Calculated properties

- non-crystalline InGaZnO4, O atom (bonded to 2 In, 1 Ga and 1 Zn; 3.75 Å from the defect) at an O vacancy holding one H (charge +1; as H on metal; the missing O was bonded to 1 In, 1 Ga and 1 Zn; nearest metals In at 1.9 Å, Ga at 2.3 Å, Zn at 2.4 Å, In at 2.8 Å and In at 3.4 Å): HSE06 on r2SCAN geometries (remark: such values missed their lab check; a learned potential made the glass) ¹⁷O C_Q -1.91 MHz